| Crystal | Space group | Case | Theory | Remark | ΔEf [eV/atom] |
|---|---|---|---|---|---|
| Sc5RuAu4 | P4/mmm, tetragonal | - | SG4 | doubtful: it includes the strain energy of another functional's geometry | -0.7 |
| BaIn4Sb2 | C2/m, monoclinic | - | PET-MAD-S 1.6 (machine-learned potential) | - | -0.4 |
| RuAl8 | I4/mmm | - | DFT (LDA) | doubtful: it includes the strain energy of another functional's geometry | -0.2 |
| SrYAgSSe2 | Cmcm, orthorhombic | - | DFT-r2SCAN | - | -1.8 |
| Ca2Zn3Al | Cm, monoclinic | - | DFT-PBEsol | - | -0.3 |
| TlSbTeO6 | P312, trigonal | - | DFT-r2SCAN | - | -1.2 |
| Nb4Co6GaGe | P-6m2, hexagonal | - | PET-OMat-S (machine-learned potential) | - | -0.3 |
| YGa6 | P4/nbm, tetragonal | - | DFT-PBEsol | - | -0.4 |
| W2RuNi | I4/mmm, tetragonal | - | DFT-HSE06 | doubtful: it includes the strain energy of another functional's geometry | 0.1 |
| CaRhN | P4/mmm | - | DFT-HSE06 | doubtful: it includes the strain energy of another functional's geometry | -0.6 |
| VNi6Si | P4/mmm, tetragonal | - | DFT-PBEsol | - | -0.4 |
| NiSeS | R-3m, rhombohedral | two-dimensional structure, 1 layer | rVV10 | - | -0.2 |
| Hf2CrB6 | P6/mmm, hexagonal | - | SevenNet-0 (machine-learned potential) | - | -0.8 |
| NaLiMnI4 | I-4 | - | PET-OMat-S (machine-learned potential) | - | -1.0 |
| Cu2MoCl6 | R-3, rhombohedral | two-dimensional structure, 1 layer | rev-vdW-DF2 | - | -0.8 |
| SrPdTe | P-6m2, hexagonal | - | DFT-PBEsol | - | -1.2 |
| YbAu3 | Pmmn | - | DFT-HSE06 | doubtful: it includes the strain energy of another functional's geometry | -0.5 |
| SnSeTe | C2/m, monoclinic | - | DFT-HSE06 | doubtful: it includes the strain energy of another functional's geometry | -0.2 |
| lanthanum platinum bismuthide | P63mc, hexagonal | - | MACE-MPA-0 (machine-learned potential) | - | -1.0 |
| Ca2PdRh3Ge2P2 | C2, monoclinic | - | BEEF-vdW | - | -0.8 |
| LaFe2Si | R-3m | - | DFT-r2SCAN | - | -0.2 |
| BaSr2AlO | P4/mmm, tetragonal | - | DFT-HSE06 | - | -1.1 |
| NiPt3TiSi3 | Cmm2 | - | DFT-r2SCAN | - | -0.5 |
| HfTi5Co4Li6 | Amm2 | - | DFT-PBEsol | - | 0.0 |
| In2B4SbAs5 | Cm | - | DFT-r2SCAN | - | 0.1 |
| Hf3VS2Se6 | Cm, monoclinic | - | rVV10 | - | -1.2 |
| BaGeAs | P-6m2, hexagonal | - | r2SCAN+SOC | doubtful: it includes the strain energy of another functional's geometry | -0.7 |
| Ge2Sb2SeTe4 | Cm, monoclinic | - | DFT-PBEsol | - | -0.1 |
| LiCuGa2Se4 | I-42m, tetragonal | - | DFT-r2SCAN | - | -0.8 |
| Au4Cu | I4/mmm, tetragonal | - | DFT-r2SCAN | - | 0.0 |
| Ti6Ag3Au5 | Amm2 | - | DFT-PBEsol | - | -0.3 |
| Te2As2S | R-3m, rhombohedral | - | DFT (LDA) | - | -0.1 |